{"formula": "InGaZnO₄ with an amorphous structure", "case": "O atom (bonded to 1 In, 1 Ga and 1 Zn at 1.84 to 2.07 Å), defect-free, quenched sample 2", "xc": "r²SCAN with semicore states", "remark": "such values missed their lab check; a learned potential made the glass", "quadrupole coupling C_Q of ¹⁷O [MHz]": 4.36}